Ba₃SiO₅ [I4/mcm, tetragonal], W replacing Si, 1 of 4 replaced | HSE06 | lattice constant a 7.360 Å | lattice constant c 11.60 Å | mean distance from the doped site to its 4 nearest neighbours 1.853 Å | change in volume per atom 4.762 %
PdPS [P2₁3, cubic] | r²SCAN (remark: doubtful: it includes the strain energy of another functional's geometry) | formation energy -0.4 eV per atom
scandium hafnium nitride Sc₂HfN₃ [P3̄m1, trigonal], neutral Hf vacancy, 24-site supercell | MN15-L (remark: doubtful: the average over energy may be far from the value at the Fermi level itself, and can even change the other way) | density of states within about 0.4 eV of the Fermi level 0.048 states/eV per atom
Ni2AgCuIn2 [P3m1], (11-20) surface, 6.5 Å film | TM | density of states within about 0.2 eV of the Fermi level 0.610 states/eV per atom